Calculated properties

We ran r2SCAN on a (100)-oriented PbSSnTe surface in Pmmn (t_film = 4.4 Å) and found that its surface energy is 0.17 J/m². We ran PBE on the (010) surface of RbAlO2 in Pna21 (8.0 Å film) and found that its surface energy is 1.04 J/m². We ran PBEsol on the (010) surface of Ti2SiGe in P-6m2 (7.0 Å film) and found that its surface energy is 1.71 J/m². We ran PET-OMat-S (machine-learned potential) on a (100)-oriented BaO6PbSn2 surface in I-42m (t_film = 11.7 Å) and found that its surface energy is 0.91 J/m². We ran PBE on a (010)-oriented BaGeScSi surface in Amm2 (t_film = 6.4 Å) and found that its surface energy is 0.95 J/m². We ran PBE on the (001) surface of NiCu4 in C2/m (16.3 Å film) and found that its surface energy is 1.55 J/m². When a (010)-oriented BaIP surface in Cc (t_film = 5.1 Å) is calculated with PBE (remark: doubtful: the cells may differ in a second way, such as a distortion that only some of them made, so their differences needn't come from the stated change), the surface energy is 0.01 J/m². We ran r2SCAN on the (001) surface of WNbSi4 in I41/amd (4.0 Å film) (remark: doubtful: it includes the strain energy of another functional's geometry) and found that its surface energy is 2.32 J/m². We ran PET-OMAD-S (machine-learned potential) on the (010) surface of LaAu in Cmcm (22.7 Å film) and found that its surface energy is 0.61 J/m². Experiment gives Pd (fcc, Fm-3m) a mean surface energy of 2.1 J/m². We ran revPBE on a (111)-oriented face-centered cubic palladium surface (t_film = 13.7 Å) (remark: doubtful: it includes the strain energy of another functional's geometry) and found that its surface energy is 1.14 J/m². We ran PBEsol on the (001) surface plane of CdSnO3 (cadmium metastannate) in C2/m (t_film = 14.1 Å) and found that its surface energy is 0.97 J/m². We ran PBE on a (100)-oriented LiP5 surface in Pna21 (t_film = 5.2 Å) and found that its surface energy is 0.60 J/m². We ran AM05 on the (10-10) surface of Al6As5P in P31m (6.0 Å film) (remark: doubtful: it includes the strain energy of another functional's geometry) and found that its surface energy is 0.72 J/m². We ran PET-MAD-S 1.6 (machine-learned potential) on a (100)-oriented Al2AsSb surface in P-4m2 (t_film = 19.1 Å) and found that its surface energy is 0.71 J/m². When the (100) surface plane of permingeatite (Cu3SbSe4) (t_film = 11.5 Å) is calculated with r2SCAN (remark: doubtful: it includes the strain energy of another functional's geometry), the surface energy is 0.58 J/m². We ran PBEsol on the (100) surface of Ti3Nb in I4/mmm (8.0 Å film) (remark: doubtful: it includes the strain energy of another functional's geometry) and found that its surface energy is 1.89 J/m². We ran PBE on a (11-20)-oriented BiNaSSe surface in R3m (t_film = 8.3 Å) and found that its surface energy is 0.34 J/m². When a (001)-oriented Cd3SSe2 surface in Immm (t_film = 5.9 Å) is calculated with PBEsol, the surface energy is 0.63 J/m². We ran PBEsol on the (100) surface of PdSeS in Pca21 (8.5 Å film) and found that its surface energy is 0.70 J/m². We ran LDA on a (110)-oriented NaCl-type cadmium sulphide surface (t_film = 17.2 Å) (remark: doubtful: it includes the strain energy of another functional's geometry) and found that its surface energy is 0.84 J/m². We ran r2SCAN on the (001) surface of KNaTe in Pnma (9.2 Å film) and found that its surface energy is 0.31 J/m². When the (11-20) surface plane of LiFeO2 (lithium iron(III) oxide) in R-3m (t_film = 5.6 Å) is calculated with PET-OMat-S (machine-learned potential), the surface energy is 1.46 J/m². When the (11-20) surface of Si2CGe in P3m1 (6.9 Å film) is calculated with PBEsol (remark: doubtful: it includes the strain energy of another functional's geometry), the surface energy is 0.50 J/m². When a (001)-oriented FeSi-type AlPt surface (t_film = 4.9 Å) is calculated with PET-OMAD-S (machine-learned potential), the surface energy is 1.55 J/m².